[r2SCAN] C15 CaPt2 [Fd-3m]: C11 = 214 GPa, C12 = 115 GPa, C44 = 76.8 GPa
[r2SCAN+rVV10] Se4 Sn5 Te1 [I4]: electron mass m* in the basal (ab) plane = 0.18 m_e, electron effective mass along the c axis = 0.24 m_e
[r2SCAN+U] Cu1 Fe1 O4 Rh1 [P4122]: mean net atomic charge of Cu from Bader analysis = 1.16 e, mean net atomic charge of Fe from Bader analysis = 1.90 e, mean net atomic charge of Rh from Bader analysis = 1.38 e, mean net atomic charge of O from Bader analysis = -1.11 e
[r2SCAN+rVV10] Ba6Au2AsI3 [C2/m]: electron occupation of the 4p subshell per arsenic atom = 5.0, centroid of the occupied As 4p PDOS (E_VBM = 0) = -1.89 eV, electron occupation of the 5p subshell per iodine atom = 5.7, centroid of the occupied I 5p PDOS (E_VBM = 0) = -4.93 eV